Crystal, Space group, System, Theory, Remark, Result
InPtMn2, No. 216, -, SOGGA, -, density of states within about 0.2 eV of the Fermi level 0.542 states/eV per atom; mean Fermi velocity 3.912 10⁵ m/s; spin polarisation near the Fermi level -17.56 %; largest spin moment on one atom 3.569 μB
GeSbTe3, No. 11, -, rev-vdW-DF2, doubtful, density of states within about 0.2 eV of the Fermi level 0.596 states/eV per atom
Co3Pb, Cmcm, -, r2SCAN, doubtful: it relaxed to a cell whose proportions differ from the given one's by over 8%, density of states within about 0.2 eV of the Fermi level 0.652 states/eV per atom; spin polarisation near the Fermi level -50.44 %; largest spin moment on one atom 1.893 μB
Ba2TiBiSe6, R-3, -, r2SCAN, "doubtful: the average over energy may be far from the value at the Fermi level itself, and can even change the other way", density of states within about 0.2 eV of the Fermi level 0.613 states/eV per atom
In2NP, P4/nmm, at 2 GPa, PBEsol, -, density of states within about 0.2 eV of the Fermi level 0.236 states/eV per atom
Ni2PdHfSi4, No. 6, -1.2% [001] uniaxial strain, r2SCAN, doubtful: it relaxed to a cell whose proportions differ from the given one's by over 8%, "density of states within about 0.2 eV of the Fermi level 0.390 states/eV per atom; energy relative to the unstrained cell 0.647 meV/atom; uniaxial stress, positive in tension -1.073 GPa"
NiTa4, No. 69, -, r2SCAN+rVV10, -, density of states within about 0.2 eV of the Fermi level 1.060 states/eV per atom
ZnHgPbTe3, No. 107, at 4 GPa, r2SCAN, -, density of states within about 0.2 eV of the Fermi level 0.421 states/eV per atom